Calculated properties

Compound & Symmetry & Case & Functional & Remark & Result \\
\hline
Hf$_{2}$CN & R$\bar{3}$m, no. 166 & Vac$_\text{Hf}^{0}$ (next to 6 C), 32 atoms/cell & DFT-PBEsol & - & density of states within about 0.4 eV of the Fermi level 0.186 states/eV per atom \\
tricobalt tetrasulfide (Co$_{3}$S$_{4}$) & Fd$\bar{3}$m, no. 227 & Se$_\text{S}$, 6.25% Se-doped & DFT-PBE & - & density of states within about 0.4 eV of the Fermi level 0.650 states/eV per atom \\
Nb2CN & R-3m & Sb substituting for Nb, 1 in 14 & DFT (LDA) & - & density of states within about 0.4 eV of the Fermi level 0.341 states/eV per atom \\
palladium (Pd) & - & - & LDA (VWN) & doubtful & density of states within about 0.4 eV of the Fermi level 1.585 states/eV per atom \\
MoTi$_{3}$Si$_{4}$ & Pmmm, no. 47 & biaxially strained by -1.5% in the ordered crystal's own (010) plane & DFT-PBEsol & - & density of states within about 0.4 eV of the Fermi level 0.608 states/eV per atom \\
SnGe & Imm2, no. 44 & As$_\text{Ge}$ (site 2 of 5), 10% As-doped & DFT-PBEsol & - & density of states within about 0.4 eV of the Fermi level 0.209 states/eV per atom \\
hexagonal close-packed strontium & - & - & RPBE & doubtful & density of states within about 0.4 eV of the Fermi level 1.409 states/eV per atom \\
NbTa$_{3}$Se$_{8}$ & P$\bar{6}$m2, no. 187 & Vac$_\text{Ta}^{0}$ (site 2 of 2), 36 atoms/cell & PBE+D3(BJ) & - & density of states within about 0.4 eV of the Fermi level 0.551 states/eV per atom \\
WVS2Se2 & P3m1 & neutral Se-on-S antisite (next to 3 V), 24-atom cell & r²SCAN+rVV10 & - & density of states within about 0.4 eV of the Fermi level 0.154 states/eV per atom; spin polarisation near the Fermi level -32.07 %; net spin moment of the cell 3.789 μB; largest spin moment on one atom 0.906 μB \\
zirconium disilicide (ZrSi$_{2}$) & Cmcm, no. 63 & Vac$_\text{Si}^{0}$ (next to 2 Si and 6 Zr), 30 atoms/cell & DFT-PBEsol & - & density of states within about 0.4 eV of the Fermi level 0.260 states/eV per atom \\
NiCu2Al3 & P2/m & Fe substituting for Ni, 1 in 4 & DFT-r2SCAN & - & density of states within about 0.4 eV of the Fermi level 0.271 states/eV per atom \\
Si$_{4}$C$_{3}$Ge & Amm2, no. 38 & B$_\text{C}$ (site 1 of 2), 8.33% B-doped & RPBE & - & density of states within about 0.4 eV of the Fermi level 0.086 states/eV per atom \\
titanium trialuminide (TiAl$_{3}$) & C2/m, no. 12 & Ti$_\text{Al}^{0}$ (next to 7 Al and 5 Ti), 24 atoms/cell & DFT-PBEsol & - & density of states within about 0.4 eV of the Fermi level 0.678 states/eV per atom \\
Nb$_{2}$Ta$_{3}$C$_{5}$ & R$\bar{3}$m, no. 166 & - & DFT-r2SCAN & - & density of states within about 0.4 eV of the Fermi level 0.320 states/eV per atom \\
YMg & P$\bar{6}$m2, no. 187 & C$_\text{i}^{0}$, 24 atoms/cell & MS2 & doubtful: the cells may differ in a second way, such as a distortion that only some of them made, so their differences needn't come from the stated change & density of states within about 0.4 eV of the Fermi level 1.095 states/eV per atom \\
Cu$_{3}$SSe$_{2}$ & Cmcm, no. 63 & P$_\text{Se}$, 1/12 substitution & DFT-PBE & - & density of states within about 0.4 eV of the Fermi level 0.376 states/eV per atom \\
Fe$_{4}$LaP$_{12}$ & Im$\bar{3}$, no. 204 & - & revPBE & doubtful & density of states within about 0.4 eV of the Fermi level 0.303 states/eV per atom \\
Heusler InAu$_{2}$Lu & - & - & WC & - & density of states within about 0.4 eV of the Fermi level 0.372 states/eV per atom \\
AlGa$_{2}$N$_{2}$As & P3m1, no. 156 & Sn$_\text{Al}$, 1/4 substitution & SCAN & - & density of states within about 0.4 eV of the Fermi level 0.159 states/eV per atom \\
MoNbSe$_{3}$Te & P3m1, no. 156 & Vac$_\text{Mo}^{0}$, 24 atoms/cell & rev-vdW-DF2 & - & density of states within about 0.4 eV of the Fermi level 0.856 states/eV per atom \\
Ti$_{7}$ZrN$_{4}$ & Amm2, no. 38 & - & DFT-PBE & - & density of states within about 0.4 eV of the Fermi level 0.534 states/eV per atom \\
TaNbW2Se3S5 & Pm & - & DFT (LDA) & - & density of states within about 0.4 eV of the Fermi level 0.347 states/eV per atom \\
Sn$_{8}$Ge$_{4}$Pb$_{3}$Si & P3m1, no. 156 & - & DFT (LDA) & - & density of states within about 0.4 eV of the Fermi level 0.231 states/eV per atom \\
MoWN$_{2}$ & P3m1, no. 156 & - & DFT (LDA) & - & density of states within about 0.4 eV of the Fermi level 0.373 states/eV per atom \\